With RPBE//r²SCAN+rVV10, we obtain for the reaction BCl3(g) → BCl2* + Cl* (dissociative adsorption) at two bonded surface atoms (bare Ge and bare Ge) on otherwise hydrogen-covered germanium (110) surface (surface supercell of 1.36 nm²) (remark: r2SCAN+rVV10 missed its lab check on barriers; a barrierless path may exist) a barrier height referenced to the adsorbed state of 0.00 eV, a saddle-point energy relative to the separated reactants of 0.23 eV, a reverse barrier height Eb,rev of 0.55 eV and an effective energy barrier (largest climb from any state to any later state on the path) of 0.23 eV.
Calculations on a near-interface In vacancy at Al2O3 on In-terminated InP(001) (3.5 Å into the InP from interface 1, the upper cation-terminated (001) face of InP against Al2O3, at a site bonded to 4 P, Fermi level at the VBM of InP, against tetragonal In) with HISS (remark: one site in one model; includes a wider rearrangement of the stack; a hybrid's energy for a metal is a doubtful reference; not checked against measurements) yield an E_form(q = -1) of 4.61 eV.
With r²SCAN+rVV10, we obtain for 4H-SiC(000-1), with one H on each top C atom, after replacing 6.1 H per nm² by F (0.98 nm² cell) (remark: a rebuilt layer, which a real surface needn't reach; on the hexagonally stacked one of this polytype's two terraces) an initial mean Bader charge of surface Si later bonded to 1 added F of 2.91 e, an average Bader charge on surface Si atoms with 1 added F, after surface modification of 3.00 e, a dbb(Si–C), mean over intact back bonds, before modification, surface Si bonded to 1 added F of 1.873 angstrom and a dbb(Si–C), mean over intact back bonds, after modification, surface Si bonded to 1 added F of 1.900 angstrom.
Calculations on diffusion of interstitial hydrogen in Ta4N5 (space group I4/m) (near-isotropic, value for the fastest direction, excluding tunneling) with RPBE + harmonic transition-state theory on rescaled r²SCAN geometries and vibrations (remark: not checked against measurements) yield a common logarithm of the diffusion constant in m² s⁻¹ at 100 °C of -30.5, a common logarithm of the diffusion constant in m² s⁻¹ at 400 °C of -19.4, a common logarithm of the diffusion constant in m² s⁻¹ at 800 °C of -14.2, a diffusion activation energy Q (from the slope of the Arrhenius plot at 400 °C) of 1.85 eV and a log10 of the diffusion pre-exponential factor D0 (m²/s) at 400 °C of -5.5.